DFT results

Compound & Space group & System & Method & Remark & Result \\
\hline
AlPt & P2₁3, #198 & freestanding NW (wire axis ∥ [100], D = 1.2 nm), 38 atoms per unit cell, composition Al₁₉Pt₁₉, T = 300 K, transport along the wire axis & PBEsol + non-self-consistent spin-orbit coupling on rescaled r2SCAN geometries & not checked against measurements & ballistic conductance 3.21 G₀; ballistic conductance per cross-sectional area 0.221 ×10¹⁵ S/m²; ratio to the bulk's ballistic conductance per area 1.12; ratio to the bulk's conductivity (at the same constant relaxation time) 0.488 \\
CoSi2 & Fm-3m & free-standing 0.42 nm diameter [100] nanowire, 6 atoms per repeat, as Co2Si4, 300 K, current along the wire & PBEsol on rescaled r2SCAN geometries & not checked against measurements & ballistic conductance (Fermi level shifted by -0.2 eV) 2.06 G₀; ballistic conductance (Fermi level shifted by -0.1 eV) 1.66 G₀; ballistic conductance (Fermi level shifted by +0.1 eV) 2.32 G₀; ballistic conductance (Fermi level shifted by +0.2 eV) 2.86 G₀ \\
AsTa & I4₁md, #109 & freestanding NW (wire axis ∥ [100], D = 0.8 nm), 10 atoms per unit cell, composition Ta₅As₅, T = 300 K, transport along the wire axis & r²SCAN & not checked against measurements & ballistic conductance 2.04 G₀; ballistic conductance per cross-sectional area 0.314 ×10¹⁵ S/m²; ratio to the bulk's ballistic conductance per area 7.68; ratio to the bulk's conductivity (at the same constant relaxation time) 8.92 \\
Pt & Fm3̄m, #225 & freestanding NW (wire axis ∥ [100], D = 1.01 nm), 21-atom repeat unit, axial transport at 300 K & GGA-PBEsol & not checked against measurements & ballistic conductance (Fermi level shifted by -0.2 eV) 11.4 G₀; ballistic conductance (Fermi level shifted by -0.1 eV) 13.5 G₀; ballistic conductance (Fermi level shifted by +0.1 eV) 11.3 G₀; ballistic conductance (Fermi level shifted by +0.2 eV) 9.98 G₀ \\
NiAl & Pm-3m & free-standing 1.46 nm diameter [110] nanowire, 58 atoms per repeat, as Al29Ni29, 300 K, current along the wire & PBEsol on rescaled r2SCAN geometries & not checked against measurements; a slightly lower magnetic state may exist & ballistic conductance 13.3 G₀; ballistic conductance per cross-sectional area 0.615 ×10¹⁵ S/m²; ratio to the bulk's ballistic conductance per area 0.596; ratio to the bulk's conductivity (at the same constant relaxation time) 0.340 \\
Al & Fm3̄m, #225 & freestanding NW (wire axis ∥ [100], D = 0.45 nm), 4-atom repeat unit, axial transport at 300 K & RPBE on rescaled r2SCAN geometries & not checked against measurements; run without spin, though it may be magnetic & ballistic conductance (Fermi level shifted by -0.2 eV) 3.99 G₀; ballistic conductance (Fermi level shifted by -0.1 eV) 4.00 G₀; ballistic conductance (Fermi level shifted by +0.1 eV) 4.00 G₀; ballistic conductance (Fermi level shifted by +0.2 eV) 3.95 G₀ \\
IrAl & Pm-3m & free-standing 0.83 nm diameter [100] nanowire, 12 atoms per repeat, as Al6Ir6, 300 K, current along the wire & r²SCAN & not checked against measurements & ballistic conductance (Fermi level shifted by -0.2 eV) 6.12 G₀; ballistic conductance (Fermi level shifted by -0.1 eV) 6.87 G₀; ballistic conductance (Fermi level shifted by +0.1 eV) 6.02 G₀; ballistic conductance (Fermi level shifted by +0.2 eV) 5.21 G₀ \\
Si₂W & I4/mmm, #139 & freestanding NW (wire axis ∥ [110], D = 1.26 nm), 42 atoms per unit cell, composition W₁₄Si₂₈, T = 300 K, transport along the wire axis & PBEsol + non-self-consistent spin-orbit coupling on rescaled r2SCAN geometries & not checked against measurements; functionals differ widely on its moments; its moments gain little, and may vanish with more k-points; the k-mesh may miscount a channel & ballistic conductance 2.79 G₀; ballistic conductance per cross-sectional area 0.174 ×10¹⁵ S/m²; ratio to the bulk's ballistic conductance per area 1.32; ratio to the bulk's conductivity (at the same constant relaxation time) 0.236 \\
MoP & P6̄m2, #187 & freestanding NW (wire axis ∥ [21̄1̄0], D = 1.58 nm), 44 atoms per unit cell, composition Mo₂₂P₂₂, T = 300 K, transport along the wire axis & r²SCAN & not checked against measurements; magnetic here, unlike the bulk, perhaps spuriously; functionals differ widely on its moments; the k-mesh may miscount a channel & ballistic conductance 10.9 G₀; ballistic conductance per cross-sectional area 0.432 ×10¹⁵ S/m²; ratio to the bulk's ballistic conductance per area 0.720; ratio to the bulk's conductivity (at the same constant relaxation time) 0.356; share of the ballistic conductance in the majority spin channel 52 % \\
AlRu & Pm3̄m, #221 & freestanding NW (wire axis ∥ [110], D = 1.2 nm), 36 atoms per unit cell, composition Al₁₈Ru₁₈, T = 300 K, transport along the wire axis & r²SCAN & not checked against measurements; magnetic here, unlike the bulk, perhaps spuriously; functionals differ widely on its moments & ballistic conductance 5.26 G₀; ballistic conductance per cross-sectional area 0.360 ×10¹⁵ S/m²; ratio to the bulk's ballistic conductance per area 0.264; ratio to the bulk's conductivity (at the same constant relaxation time) 0.145; share of the ballistic conductance in the majority spin channel 41 % \\
W & Im3̄m, #229 & freestanding NW (wire axis ∥ [111], D = 0.47 nm), 3-atom repeat unit, axial transport at 300 K & r²SCAN & not checked against measurements; magnetic here, unlike the bulk, perhaps spuriously; functionals differ widely on its moments; another spin state competes & ballistic conductance (Fermi level shifted by -0.2 eV) 5.57 G₀; ballistic conductance (Fermi level shifted by -0.1 eV) 4.87 G₀; ballistic conductance (Fermi level shifted by +0.1 eV) 5.38 G₀; ballistic conductance (Fermi level shifted by +0.2 eV) 5.61 G₀ \\
RhSi & Pnma & free-standing 0.43 nm diameter [100] nanowire, 6 atoms per repeat, as Rh3Si3, 300 K, current along the wire & PBEsol + non-self-consistent spin-orbit coupling on rescaled r2SCAN geometries & not checked against measurements; partly reconstructed from the ideal cut & ballistic conductance (Fermi level shifted by -0.2 eV) 0.971 G₀; ballistic conductance (Fermi level shifted by -0.1 eV) 0.997 G₀; ballistic conductance (Fermi level shifted by +0.1 eV) 0.998 G₀; ballistic conductance (Fermi level shifted by +0.2 eV) 0.933 G₀ \\